Computed values

crystal; symmetry; case; method; remark; result
HfTaSiGe; P21/m; -; PBEsol+SOC; doubtful: it includes the strain energy of another functional's geometry; E_form -0.5 eV/atom
Ag7Bi3; C2/m, no. 12; with the lattice vectors of Ag7In3; DFT-r2SCAN; -; D(E) averaged from about 0.2 eV below to about 0.2 eV above E_F 0.301 states/eV per atom
K2In2S3Te; C2, no. 5; -; DFT-HSE06; -; "shortest center-to-vertex distance in the Te coordination polyhedron 2.796 Å; first-shell Te bond distance (max.) 2.796 Å"
C4H12CdI2N4S4; Fdd2, no. 43; -; rVV10; -; "calculated density 2.462 g/cc; average nearest-neighbor distance 1.326 Å; a-axis lattice constant 13.59 Å; lattice parameter b 29.00 Å; lattice parameter c 8.359 Å; average distance from the S site to its first coordination shell 1.677 Å"
Nb2WVO8; Cmmm, no. 65; -; DFT-r2SCAN; not the ground state; "D(E) averaged from about 0.4 eV below to about 0.4 eV above E_F 0.438 states/eV per atom; spin polarization near the Fermi level 2.73 %"
LaCoIrAsP; C222, no. 21; -; PET-OMat-S (machine-learned potential); -; V/N 18 Å^3/atom
Sr4P2ClI; R-3m, no. 166; -; DFT-r2SCAN; -; E_form -1.8 eV/atom
PbBe3S3Se; Pmm2, no. 25; -; mBEEF; -; E_form -0.8 eV/atom
Ti3Si2GeN8; Cm; at 10 GPa; DFT-HSE06; -; computed energy band gap 2.2 eV
Mg6BiSbN; F-43m; +3% biaxial strain in the (001) plane, other dimensions held; LAK; -; D(E) averaged from about 0.2 eV below to about 0.2 eV above E_F 0.377 states/eV per atom
CdTiP2O8; C2/m, no. 12; -; MACE-MPA-0 (machine-learned potential); -; "shear modulus (VRH average) 39.09 GPa; Hill-averaged Young's modulus 95.94 GPa; Poisson's ratio (Voigt–Reuss–Hill average) 0.227; longitudinal acoustic velocity (polycrystalline average) 5.443 km/s; transverse elastic wave velocity in the polycrystal 3.234 km/s; elastic Debye temperature θ_D 453.8 K"
Pb2ZnWO6; Fm-3m, no. 225; -; DFT-r2SCAN; -; computed energy band gap 3.0 eV
ilmenite ZnSnO3; -; shear strain of +0.75% between the [11-20] and [0001] directions; rigid-ion Morse (force field); -; "strain energy per atom 0.079 meV per atom; shear component of the stress tensor 0.303 GPa"
PdCu2Sn4; C2/m, no. 12; -; DFT-PBEsol; -; V/N 20 Å^3/atom
hafnon (HfSiO4); -; uniaxially strained by +1.5% along [110]; HSE06@PBE; -; computed min. direct gap 7.826 eV
Hf4ZrRh; P4/mmm, no. 123; -; DFT-r2SCAN; -; V/N 21 Å^3/atom